bare Cu(111) versus methylated amorphous SiO2 (a model of SiOCH), with 2.8 Si-CH3 and 1.4 OH per nm², initial uptake of RuO4 after the inhibitor methanethiol (100 Pa; a full layer wherever it stays), precursor at 10 Pa; transition-state theory on r2SCAN+rVV10 (no better than guessing on published processes) (remark: this method missed its lab check on sticking probabilities; first steps on ideal surfaces, not a film's selectivity; one patch of a glass that a learned potential made; the slab may have a lower form; this approach missed its lab check on selectivity); log10 of the uptake rate on Cu(111) over that on SiOCH (150 °C) 13.2